We ran ωB97M-V without VV10//ωB97X-D3(BJ) on gaseous RhCp(CO)(OH2) (name: aqua(carbonyl)(cyclopentadienyl)rhodium) and found that its permanent dipole moment is 3.06 D.

We ran PBE0-D3(BJ)/SMD//B3LYP-D4 on OH⁻-mediated Si–N bond breaking in the Si(NH2)(OH)2-NHSiH3 cluster model of silicon nitride in water (3 further explicit waters, etchant at 1 mol/L, associative path) (remark: this method missed its lab check; the change with temperature is unreliable; probably overstates the barrier, as another protonated group would leave first; ωB97M-V's Si-N barriers are far below those from measured etch rates) and found that its base-10 logarithm of the per-bond Eyring rate in s⁻¹ at 80 °C and an etchant concentration of 1 mol L⁻¹ is 4.0.

When the reaction cyclo[C(CH2CH3)CH2CHCHCHCH]* → PhEt* + H* on Ru(0001) (PhEt: ethylbenzene) is calculated with r²SCAN+rVV10//rev-vdW-DF2 (remark: not checked against measurements), the energy of reaction with all species adsorbed separately is -0.73 eV.

We ran HSE on a Zn atom (bonded to 5 O at 1.95 to 2.26 Å; 4.8 Å into the amorphous In3GaZn2O8 from the interface) in a stack of a-Al2O3/a-In3GaZn2O8 stack (remark: one small model of the interface) and found that its ground-state intrinsic atomic orbital (IAO) charge on the zinc atom is 1.53 e.

We ran HSE06 on r²SCAN geometries on an In atom (bonded to 5 O; 2.71 Å from the defect) at interstitial H (charge -1; as a hydroxyl; nearest metals Ga at 2.5 Å, In at 2.7 Å, Zn at 3.0 Å, In at 3.4 Å and In at 3.5 Å) in amorphous InGaZnO4 generated with a cooling rate of 270 K/ps (remark: such values missed their lab check, which had only other elements; a learned potential made the glass; it may ionize in a larger cell; metals trap two of the electrons, and in HSE06 such forms are almost never as stable as charge +1) and found that its indium-115 quadrupolar coupling C_Q is -229 MHz.

When the aqueous cleavage of the Si-N bond of Si(SiH3)(NH2)2-NHSiH3 (a cluster model of silicon-rich nitride) by water (helped by H3PO4) (3 further explicit waters, etchant at 1 mol/L, associative path) is calculated with ωB97M-V/C-PCM//B3LYP-D4 (remark: this method missed its lab check), the reactant-complex free energy at 25 °C, referenced to the free reactants is 4.3 kJ mol⁻¹, the ΔG of TS1 for Si-O bond formation at 25 °C with respect to the separate reactants is 37.6 kJ mol⁻¹, the ΔG of the first intermediate (adduct) vs. separated reactants at 25 °C is 9.6 kJ mol⁻¹, the Gibbs free energy of TS2 (2 H transfers) relative to the separated reactants at 25 °C is 17.7 kJ mol⁻¹, the G(INT2, adduct) − G(separated reactants) at 25 °C is -38.0 kJ mol⁻¹ and the ΔG‡ for H transfer via TS3 measured from the separated reactants at 25 °C is 13.0 kJ mol⁻¹.

We ran RPBE-D3//r²SCAN+rVV10 on SO2 adsorbed on Si(100)-(2×1), with one OH and one H on each dimer, and every OH on the same side of the row (coverage 0.85 per nm², intact) (remark: not checked against measurements; at best metastable, as a reacted form is lower in r2SCAN+rVV10) and found that its binding energy to the surface (negative if bound) is -0.41 eV.

We ran rev-vdW-DF2//r²SCAN+rVV10 on the reaction Hf(NMe2)4 → Hf(NMe2)3* + NMe2* (Hf(NMe2)4 = tetrakis(dimethylamido)hafnium) on Mo(110), with half a layer of O in threefold hollows (2×1) (1.12 nm² cell) (remark: not checked against measurements) and found that its reaction energy from the separated reactants to the adsorbed products is -2.93 eV.

We ran HSE06-D3(BJ)//r²SCAN+rVV10 on the reaction [C2H3O2]* + Hf(NO3)4 → NO3* + [C2H3O2]Hf(NO3)3 at a full inhibitor layer of acetic acid (bound by AcOH + NH2* → C2H3O2* + NH3; 4.3 per nm²) on amorphous Si3N4 with 4.3 NH2 and 4.3 NH per nm² (1.16 nm² cell) (remark: not checked against measurements; from a constrained structure, not a true saddle; its edge-sharing tetrahedra may be unusually reactive; one patch of a glass that a learned potential made; the slab has a lower form) and found that its saddle-point energy relative to the isolated reactants is 1.75 eV and its activation barrier relative to the adsorbed state is 2.91 eV.

We ran r²SCAN-D4//ωB97X-D3(BJ) on the gas-phase dissociative ionization e⁻ + HNEtMe → NEtMe⁺ (rearranged) + H + 2 e⁻ (parent molecule: ethylmethylamine) and found that its thermochemical onset at 0 K is 9.05 eV.

When an ordered monolayer of the thiol C11H24S (R-SH → RS* + ½ H2, R = undecyl) on bare (111)-oriented copper surface (3.64 molecules per nm², 1 per cell) is calculated with optB88-vdW on rev-vdW-DF2 geometries (remark: this kind of calculation missed its lab check; without the metal adatoms that real thiolates bind; such changes were mostly too negative; noisy by about 0.05 eV), the work function shift relative to the uncoated surface is -0.96 eV.

We ran one-shot HSE06 on r²SCAN+rVV10 orbitals and geometries on an m-HfO2 (011) slab in vacuum (P21/c, 8 cation layers) (with 1 HCl taken up on each face per 37 Å² cell) (remark: not checked against measurements) and found that its γ_surf (mean of both faces, relative to the crystal and free HCl at 0 K) is 0.44 J/m^2, its E − E_ref (ref.: bulk monoclinic P21/c with isolated HCl at 0 K) is 126.8 meV per cation and its integral adsorption energy per HCl, starting from the uncovered film (negative for exothermic uptake) is -2.741 eV.